Simulation summary

HfO2 [Pca21], Si_Hf-Y_Hf complex, charge 0, spin 1/2, about C1 symmetry, nucleus: Hf with 7 O at 2.03 to 2.37 Å, 2.05 Å from the atom with the most spin by DD-PBE0 on HSE06 geometries (remark: a lower, rearranged state exists; the electron may be partly the host's own; the isotropic part lacks core polarization) → isotropic component of the ¹⁷⁷Hf hyperfine tensor -14.8 MHz, ¹⁷⁷Hf anisotropic hyperfine parameter b (A∥ = a + 2b) -0.50 MHz
bixbyite Y2O3, Hf_Y-Zr_Y complex, charge +1, spin 1/2, on the Y site with 6 O at a mean 2.28 Å and the Y site with 6 O at a mean 2.28 Å, about C1 symmetry, nucleus: Hf with 6 O at 2.09 to 2.13 Å, part of the defect, 4.04 Å from the atom with the most spin by HSE06 (remark: hardly checked against measurements for such a metal; the isotropic part lacks core polarization) → isotropic component of the ¹⁷⁷Hf hyperfine tensor 17.1 MHz, ¹⁷⁷Hf anisotropic hyperfine parameter b (A∥ = a + 2b) 0.28 MHz
hafnon (HfSiO4), Al_Si-Si_Hf complex, charge 0, spin 1/2, about C1 symmetry, nucleus: Hf with 8 O at 2.10 to 2.43 Å, 3.54 Å from the atom with the most spin by PBEsol on HSE06 geometries (remark: a lower, rearranged state exists; the isotropic part lacks core polarization) → isotropic component of the ¹⁷⁷Hf hyperfine tensor -8.20 MHz, ¹⁷⁷Hf anisotropic hyperfine parameter b (A∥ = a + 2b) 0.45 MHz
beta-Si3N4 [P63/m], Hf on Si's site next to a vacancy of N, charge -2, spin 1/2, on the N site with 3 Si at a mean 1.74 Å, about Cs symmetry, nucleus: Hf with 3 N at 2.06 to 2.07 Å, part of the defect and with the most spin by PBEsol on HSE06 geometries (remark: hardly checked against measurements for such a metal; the orbital term is left out, and may be large; the isotropic part lacks core polarization) → isotropic component of the ¹⁷⁷Hf hyperfine tensor -0.58 MHz, ¹⁷⁷Hf anisotropic hyperfine parameter b (A∥ = a + 2b) 15.0 MHz
ordered Hf0.5Zr0.5O2 [Pc], La_Zr-Y_Hf complex, polar orthorhombic phase, Hf and Zr in alternate (001) planes, charge -1, spin 1/2, about C1 symmetry, nucleus: Hf with 7 O at 2.02 to 2.27 Å, 4.01 Å from the atom with the most spin by PBEsol on HSE06 geometries (remark: this charge is never the stable one; the isotropic part lacks core polarization) → isotropic component of the ¹⁷⁷Hf hyperfine tensor 6.22 MHz, ¹⁷⁷Hf anisotropic hyperfine parameter b (A∥ = a + 2b) 5.06 MHz
wurtzite AlN, Hf_Al-Si_Al complex, charge +1, spin 1/2, about C1 symmetry, nucleus: Hf with 5 N at 2.02 to 2.76 Å, part of the defect and with the most spin by HSE06 (remark: hardly checked against measurements for such a metal; sensitive to the k-mesh; rough, as it's sensitive to the k-mesh; the orbital term is left out, and may be large; the isotropic part lacks core polarization) → isotropic component of the ¹⁷⁷Hf hyperfine tensor 4.81 MHz, ¹⁷⁷Hf anisotropic hyperfine parameter b (A∥ = a + 2b) -7.68 MHz